Calculated properties

When the gas-phase dissociative electron attachment e⁻ + SiH(OMe) → SiH + OCH3⁻ is calculated with CCSD(T)//ωB97X-D3(BJ) (remark: not checked against measurements), the thermochemical onset at 0 K is 3.14 eV.

We ran r²SCAN+rVV10 on the ligand transfer O* + SO2Cl2 → O-SO2Cl* + Cl*, which hands Cl to a top Ga atom (originally bonded to 3 O) on bare beta-Ga2O3(010) (surface area of 1.37 nm² per cell) (remark: the surface is metastable, as it has a lower form) and found that its ΔE_ZPE for the barrier measured from the adsorbed state is -0.02 eV, its ZPE correction to the transition-state energy (vs. separated reactants) is 0.02 eV, its zero-point energy contribution to the adsorption energy prior to reaction is 0.03 eV and its difference in zero-point vibrational energy between the product and the separated reactants is 0.06 eV.

When a Cl interstitial defect (Cl_i) in ScAl in Pm-3m (HCl/H2 atmosphere at 1 bar per gas, in the absence of compound formation) is calculated with PBEsol on rescaled r²SCAN geometries (remark: not checked against measurements), the log₁₀ ceq (dissolved Cl atoms per host atom, T = 100 °C) is -27.5, the log₁₀ ceq (dissolved Cl atoms per host atom, T = 400 °C) is -17.5 and the log₁₀ ceq (dissolved Cl atoms per host atom, T = 800 °C) is -12.8.

When adsorbed MoF4 on Mo(110) is calculated with RPBE//rev-vdW-DF2 (remark: the same calculation in rev-vdW-DF2 missed its lab check), the adsorbate binding energy (negative = attractive) is -2.77 eV and the formation energy referenced to solid Mo and gas-phase HF and H2 is -2.80 eV.

We ran rev-vdW-DF2 on an antiparallel bilayer of SnS2 on GaS in AbbA CbA stacking (sites lettered from the bottom, anions in capitals, strained to a common lattice) (remark: not checked against measurements) and found that its valence band edge referenced to the upper vacuum level is -6.324 eV and its CBM energy referenced to the top-surface vacuum level is -5.399 eV.

When Al migration by the vacancy mechanism in NbN in P-6m2 (on N's site, paired with a vacancy of N) is calculated with RPBE on r²SCAN geometries (remark: not checked against measurements; an upper bound; activation energies built on it missed their lab check), the migration barrier within the (001) plane is 3.02 eV, the upper bound on the barrier to 3D long-range migration, Em is 4.83 eV and the highest transition-state energy among the impurity hops, referenced to the ground-state impurity–vacancy complex is 0.80 eV.

We ran ωB97M-V//ωB97X-D3(BJ) on gaseous Ni(dmamp)⁻ (triplet, anion of: (1-dimethylamino-2-methyl-2-propoxo)nickel) (remark: the singlet is spin-contaminated, so the true gap is probably about twice this; a ground state's spin is unsure) and found that its singlet–triplet splitting ΔEST (singlet minus triplet, no ZPE) is 0.14 eV.

When a parallel-aligned WSe2 bilayer undergoing in-plane interlayer translation from AbA BcB to AbA CaC registry (ε_biaxial = +2%, registry given bottom first, anions in caps) is calculated with optB86b-vdW (remark: not checked against measurements; sensitive to the choice of valence shells), the energy per unit length of a shear soliton (FK model) is 0.905 eV/nm, the tensile DW energy (FK model) is 1.421 eV/nm and the FK-model width of a tensile domain boundary is 6.00 nm.

When RbCu4S3 in P4/mmm (cell and coordinates from the r²SCAN meta-GGA) is calculated with HSE06, the ballistic-limit conductance per cross-sectional area, current crossing the (001) plane is 0.0860 ×10¹⁵ S/m², the ballistic-limit conductance per cross-sectional area, current crossing the (100) plane is 0.300 ×10¹⁵ S/m², the ballistic-limit conductance per cross-sectional area, current crossing the (110) plane is 0.288 ×10¹⁵ S/m², the ballistic-limit conductance per cross-sectional area, current crossing the (101) plane is 0.288 ×10¹⁵ S/m² and the ballistic-limit conductance per cross-sectional area, current crossing the (111) plane is 0.282 ×10¹⁵ S/m².

We ran r2SCAN on an In atom (bonded to 6 O at 2.08 to 2.44 Å) in amorphous phase of In-Ga-Zn-O with 1:2:1 cation stoichiometry (pristine, quenched model 2) (remark: such values missed their lab check, which had only other elements; a learned potential made the glass) and found that its C_Q(¹¹⁵In) is 173 MHz and its asymmetry parameter of the nuclear quadrupole interaction is 0.26.

We ran r2SCAN on an atom of carbon in place of silicon at the coincidence boundary between (0001)-oriented ruthenium and the Si-terminated (111) face of CoSi2 (Γ = 1/0.86 atoms/nm², 7:13 interface supercell, twisted by 5.2°, Ru lattice strained 2% and 2%) (remark: this method missed its lab check; an idealized interface, with no sites tried inside the Ru; the conductor would break within itself first) and found that its change in Griffith work of interfacial separation per solute atom (Rice-Wang, negative if embrittling), solute on the CoSi2 fracture surface is 0.42 eV and its change in work of separation per unit area, solute on the CoSi2 fracture surface is 0.08 J m⁻².

We ran transition-state theory on r²SCAN+rVV10 on tricarbonyl(trimethylenemethane)ruthenium adsorbed on a full inhibitor layer of acetic acid (bound by AcOH + OH* → C2H3O2* + H2O; 3.8 per nm²) on disordered RuO2 layer on Ru(0001), with 3.8 OH per nm² (a model of ruthenium's native oxide) (surface cell area 1.57 nm², p = 10 Pa) (remark: not checked against measurements; one patch of a glass that a learned potential made; with estimated vibrations) and found that its log10 of the equilibrium fractional coverage by the intact molecule at 250 °C, ignoring reactions is -6.1.

When Ca substituting for Zn (Ca_Zn) in ZnInGaO4 in R3m (ordered structural model, uncharged defects at 1 × 10²⁶ m⁻³, orientation-averaged) is calculated with r²SCAN + T-matrix and Boltzmann transport (remark: this method missed its lab check; the real, disordered material conducts heat much less well; probably a little high, from the phonon mesh), the decrease in the lattice contribution to the thermal conductivity at 300 K is 10 % and the excess thermal resistivity at 300 K is 4.6 m K/kW.

When CH3CH(CH3)OH adsorbed on Ru(0001) is calculated with rev-vdW-DF2 (remark: this method missed its lab check on binding energies), the ΔG_ads (harmonic approximation, 200 °C, 10 Pa) is 0.31 eV, the ΔG_ads (harmonic approximation, 300 °C, 10 Pa) is 0.56 eV and the ΔG_ads (harmonic approximation, 400 °C, 10 Pa) is 0.80 eV.

When SrZn2Ge2 in I4/mmm (cell and coordinates from the r²SCAN meta-GGA) is calculated with r2SCAN, the mean Fermi velocity vF is 8.21 ×10⁵ m/s.

We ran r2SCAN on an In atom (bonded to 6 O; 3.58 Å from the defect) at an O vacancy holding one H (charge +1; as H on metal; the missing O was bonded to 1 In and 2 Zn; nearest metals Zn at 1.9 Å, In at 2.0 Å, Zn at 2.0 Å, In at 3.2 Å and Zn at 3.3 Å) in amorphous In-Zn oxide (In:Zn = 1:2) (remark: not checked against measurements; a learned potential made the glass; without the cell's charged background, about 0.2 eV higher per unit of positive charge; with the core hole its sign may differ) and found that its initial-state In 1s core-level shift (CLS) from the mean In binding energy in the defect-free film is 0.06 eV and its initial-state In 1s core-level binding energy shift relative to the same atom in the defect-free structure is 0.12 eV.

We ran ωB97X-D3(BJ) on gaseous MgCl(SH)⁺ (doublet, cation of: chloro(sulfanyl)magnesium) and found that its zero-point energy is 0.258 eV.

We ran r²SCAN + Boltzmann transport with a constant mean free path on famatinite Cu3SbS4 in I-42m (cell and coordinates from the r²SCAN meta-GGA) (remark: not checked against measurements; it has a gap, or nearly one, in some functional, so may be no metal) and found that its [ρ(B) − ρ(0)]/ρ(0) (orbital, B ⊥ J, mean of three axes, Bλ = 100 T nm) is 3.4 %, its [ρ(B) − ρ(0)]/ρ(0) (orbital, B ⊥ J, mean of three axes, Bλ = 1000 T nm) is 120 %, its longitudinal orbital MR ratio [ρ(B) − ρ(0)]/ρ(0) at Bℓ = 100 T nm, three-axis mean is 2.4 % and its longitudinal orbital MR ratio [ρ(B) − ρ(0)]/ρ(0) at Bℓ = 1000 T nm, three-axis mean is 26 %.

When an O atom (bonded to 3 Ga; 3.92 Å from the defect) at interstitial H (charge +1; as a hydroxyl; nearest metals Ga at 2.3 Å, Zn at 2.5 Å, Zn at 2.9 Å, In at 3.0 Å and In at 3.1 Å) in amorphous phase of In-Ga-Zn-O with 2:2:1 cation stoichiometry is calculated with LAK on r²SCAN geometries (remark: such values missed their lab check; a learned potential made the glass), the ¹⁷O C_Q is 4.61 MHz.

When the recoil ejection of Cl from the surface of initially bare Cu(110), then modified (added Cl: 2.8 per nm²) (kick along the outward normal to the Cl atom, which has 2 Cl-Cu bonds to the surface and is outermost, 0.72 nm² cell at 0 K) is calculated with r²SCAN molecular dynamics (remark: this method missed its lab check on differences between elements' cohesive energies), the recoil ejection threshold is 3.91 eV and the recoil threshold energy normalised by the frozen-atom removal energy is 1.05.

We ran scalar-relativistic LDA on an isolated pair of neutral V and La atoms (lowest electronic state found, spin-unrestricted) (remark: unlike r2SCAN's) and found that its net unpaired electron count at an internuclear distance of 1.3 Å is 2, its net unpaired electron count at an internuclear distance of 1.4 Å is 2, its net unpaired electron count at an internuclear distance of 1.5 Å is 2, its net unpaired electron count at an internuclear distance of 1.6 Å is 2 and its net unpaired electron count at an internuclear distance of 1.8 Å is 2.

We ran RPBE on a 2-atom Rh cluster on Ir(111) (lowest form found, unreacted with the surface) (remark: the same calculation in r2SCAN+rVV10 missed its lab check) and found that its cluster binding energy per atom vs. separated adatoms on the surface (positive = bound) is 0.18 eV, its energy cost of splitting off one atom as an isolated adatom is 0.36 eV, its formation energy per atom relative to the bulk metal is 0.83 eV and its cluster binding energy per atom with respect to atoms in vacuum (> 0 if bound) is 4.16 eV.

We ran LAK on Li2Rh3B2 in Pbam (r²SCAN geometry, c < a < b setting) and found that its mean Fermi velocity vF is 6.80 ×10⁵ m/s.

We ran r²SCAN with spin–orbit coupling + Boltzmann transport with a constant mean free path on YAuGe in P63mc (cell and coordinates from the r²SCAN meta-GGA) (remark: the same calculation in r2SCAN missed its lab check; the mean Hall coefficient's sign depends on the scattering that is assumed; so anisotropic that a polycrystal's value can lie far from the mean) and found that its ordinary RH at 295 K (H ∥ a, low-field limit, negative if electron-like) is -44.5 ×10⁻¹⁰ m³/C, its ordinary Hall resistivity per unit field ρH/B at 295 K for weak B along c (negative for electron-like conduction) is -5.46 ×10⁻¹⁰ m³/C and its directionally averaged low-field Hall coefficient R0 at T = 295 K is -31.5 ×10⁻¹⁰ m³/C.